Simulation summary

* Rb2TlTeSe (space group No. 11): r2SCAN+rVV10 electronic DOS at the Fermi energy 0.12 per eV per atom
* Ni2RuPd (space group P4/mmm): r2SCAN electronic DOS at the Fermi energy 0.83 per eV per atom